First-principles data

| Compound | Symmetry | Case | Functional | Remark | Result |
|---|---|---|---|---|---|
| FeCoGa | #107 | (100)-oriented surface, d_slab = 5.7 Å | HSE12s | - | density of states within about 0.2 eV of the Fermi energy 0.188 states/eV per atom; maximum local spin moment 3.273 μB |
| IrNi4 | - | (100)-oriented film, approximately 8 Å thick, {310} in cubic notation, with copper replacing the outermost nickel | HSE06 | - | density of states within about 0.2 eV of the Fermi energy 0.262 states/eV per atom; spin polarization near the Fermi level -8.76 %; maximum local spin moment 1.097 μB |
| Sc2SiTe | #166 | - | PBEsol | - | density of states within about 0.2 eV of the Fermi energy 0.217 states/eV per atom; average Fermi velocity 5.752 10⁵ m/s; isotropic shear modulus μ (Hill approximation) 40.28 GPa; Hill-averaged Young's modulus 102.3 GPa; c11 121.3 GPa; c12 43.19 GPa |
| HfTi2Se6 | #162 | 2D sheet, 2L | vdW-DF3-opt1 | - | density of states within about 0.2 eV of the Fermi energy 0.257 states/eV per atom |
| V4N3 | #139 | (100)-oriented surface, d_slab = 6.1 Å | PBEsol | - | density of states within about 0.2 eV of the Fermi energy 0.806 states/eV per atom |
| WCoPt2 | I4/mmm | (100) surface, 7.5 Å film | HSE03 | - | density of states within about 0.2 eV of the Fermi energy 0.431 states/eV per atom; spin polarization near the Fermi level -19.08 %; maximum local spin moment 2.105 μB |
| TiNbC | #160 | (11-20)-oriented surface, d_slab = 4.6 Å | HSE06 | doubtful: the k-mesh, or the interpolation on it, may be too coarse | density of states within about 0.2 eV of the Fermi energy 0.543 states/eV per atom |
| CaCuBi | #189 | (10-10)-oriented surface, d_slab = 18.6 Å | r²SCAN+D3(BJ)-ATM | - | density of states within about 0.2 eV of the Fermi energy 0.027 states/eV per atom |